Computed values

## β-Si3N4 (P63/m), started as P63/m
GGA-PBEsol results
remark: doubtful: it includes the strain energy of another functional's geometry
energy relative to the P31c structure: -0.30 meV/atom